DFT results

[MACE-MPA-0 (machine-learned potential)] Cd6HgTe7 in I-4m2: elastic modulus C44 = 17.82 GPa, VRH Poisson's ratio = 0.338, polycrystalline P-wave velocity = 2.956 km s⁻¹, transverse wave speed cT in a polycrystalline solid = 1.462 km s⁻¹, θD from elastic constants = 146.8 K
[r²SCAN+rVV10] IrZrTe4 in P2/m: volume per atom = 28.2 Å³ per atom
[AM05] WMoO6 in P4mm, biaxially strained by -1% in the (001) plane: computed bandgap energy = 0.15 eV
[SevenNet-0 (machine-learned potential)] Cr2Ir3Cu in P4/mmm: incompressibility = 233 GPa
[DFT-PBEsol] CuGeBi2 in I-42d: D(E) averaged from about 0.2 eV below to about 0.2 eV above EF = 0.458 states/eV per atom
[MEAM (force field)] PtFe7 in Cmmm, biaxially strained by +2% in the (010) plane, cell otherwise fixed (remark: doubtful: it relaxed to a cell whose proportions differ from the given one's by over 8%): energy relative to the unstrained structure = 11.46 meV atom⁻¹, mean in-plane stress (negative in compression) = 7.079 GPa
[DFT-PBEsol] RuMoNb6 in I4/mmm, shear strain of +1.2% between the [110] and [001] directions: D(E) averaged from about 0.2 eV below to about 0.2 eV above EF = 0.629 states/eV per atom, energy relative to the unstrained structure = 0.560 meV atom⁻¹, tangential stress = 0.938 GPa
[rev-vdW-DF2] Ge3Bi2Se6 in R3m, under 0.5 GPa pressure: volume per atom = 25.4 Å³ per atom